DFT results

| crystal | case | theory | remark | result |
|---|---|---|---|---|
| amorphous In-Ga oxide (In:Ga = 2:1) | O atom (bonded to 3 In and 1 Ga; 2.75 Å from the defect) at an O vacancy (charge +2; the missing O was bonded to 2 In and 2 Ga; nearest metals Ga at 2.2 Å, In at 2.6 Å, In at 2.7 Å, Ga at 2.7 Å and Ga at 3.4 Å) | LAK on r²SCAN geometries | such values missed their lab check; a learned potential made the glass | ¹⁷O QCC (C_Q) 2.26 MHz |
| amorphous InGaZnO4 (a-InGaZnO4) | O atom (bonded to 2 In and 1 Ga at 1.93 to 2.18 Å), pristine, quenched model 7 | r²SCAN with semicore states | such values missed their lab check; a learned potential made the glass | ¹⁷O QCC (C_Q) 4.33 MHz |
| amorphous In-Ga-Zn-O (In:Ga:Zn = 4:2:3) | O atom (bonded to 1 In, 1 Ga and 1 Zn at 1.81 to 2.14 Å), pristine, quenched model 4 | LAK on r²SCAN geometries | such values missed their lab check; a learned potential made the glass | ¹⁷O QCC (C_Q) 4.22 MHz |
| amorphous In-Zn oxide (In:Zn = 1:1) | O atom (bonded to 3 In and 1 Zn; 3.28 Å from the defect) at an O vacancy (charge +2; the missing O was bonded to 3 In and 1 Zn; nearest metals In at 2.1 Å, Zn at 2.5 Å, In at 2.6 Å, In at 2.6 Å and In at 3.5 Å) | r2SCAN | such values missed their lab check; a learned potential made the glass; includes a lasting rearrangement of the glass | ¹⁷O QCC (C_Q) 2.75 MHz; quadrupolar asymmetry parameter η_Q 0.41 |